tetragonal BaRh2Ga2 (I4/mmm); DFT (r2SCAN); plasma frequency 2.71 eV; root-mean-square Fermi velocity 4.42 ×10⁵ m/s; ρ_0 × λ 32.6 ×10⁻¹⁶ Ω m²; minimum plasma energy ħω_p 2.71 eV; maximum plasma frequency 2.72 eV; product of resistivity and electron mean free path along the most favourable axis 28.3 ×10⁻¹⁶ Ω m²
tetragonal Hf2ZrPt (P4/mmm); DFT (r2SCAN); plasma frequency 4.15 eV; root-mean-square Fermi velocity 4.04 ×10⁵ m/s; ρ_0 × λ 12.4 ×10⁻¹⁶ Ω m²; minimum plasma energy ħω_p 3.57 eV; maximum plasma frequency 4.42 eV; product of resistivity and electron mean free path along the most favourable axis 11.0 ×10⁻¹⁶ Ω m²